- CsBaI3 [Pnma], -2.25% uniaxial strain along [001], other dimensions held: PBEsol CBM effective mass 0.88 m_e
- ordered Si$_{0.5}$Sn$_{0.5}$ [P6$_3$mc, no. 186]: PBEsol (remark: doubtful: it includes the strain energy of another functional's geometry) energy relative to the R$\bar{3}$m phase -71.35 meV/atom
- Li$_2$Cl$_3$ [R$\bar{3}$c, no. 167]: LDA density ρ 2.337 g/cc, average nearest-neighbour interatomic distance 2.415 Å, cell length a 5.633 Å, c 18.65 Å, average distance from the Li site to its 6 nearest neighbors 2.436 Å
- germanium(II) selenide, two-dimensional (2D) nanosheet: PBEsol cell length a 3.941 Å, cell length b 4.071 Å, average nearest-neighbour interatomic distance 2.505 Å, distance between the outermost atomic planes 2.641 Å